[HSE06-D3(BJ)//r2SCAN+rVV10 with a ωB97M-V cluster correction] amorphous SiO2 surface bearing 4.1 OH per square nanometer, etch step (*O)2SiF2 + CH2F2(g) → (*O)SiF3 + *OCH2F (CH2F2 breaking the Si-O back bond; once the site has reacted with 1 HF), Si site, starting coordination 2 F (1.57, 1.58 Å) + 2 O (1.60, 1.61 Å), rupture of the 1.61 Å bond, lateral cell area 1.45 nm² (remark: not checked against measurements; one patch of a glass that a learned potential made; one site of one small amorphous model; the surface is metastable, as it has a lower form): energy of adsorption before reaction (negative = favourable) = -0.45 eV, reaction energy ΔEr (product relative to isolated reactants) = -0.40 eV
[HSE06-D3(BJ)//r2SCAN+rVV10] (111) surface of silicon with one H atop every top-layer Si atom, etch step Cl2(g) → Cl (on a further Si) + Cl (on a further Si), with the surface's Si-Si and Si-Si parted (the first reaction of Cl2 near the Ge-Si back bond of (*Si)GeCl3), simulation cell with a 1.15 nm² cross-section parallel to the surface (remark: not checked against measurements): adsorption energy of the reactant in the initial state, negative when bound = -0.28 eV, ΔE from the separated reactants to the product = -0.79 eV